Calculated properties

Q: What does r²SCAN on r²SCAN+rVV10 geometries give for a surface Ru atom (bonded to 12 Ru; 2.1 Å below the surface's top heavy atom; one of 16 alike) of Ru(0001), with a full layer of H in fcc hollows?
A: The Ru Bader charge (ground state) is 0.04 e and the Q_Bader of Ru (final state, incl. core-hole charge) is -0.27 e.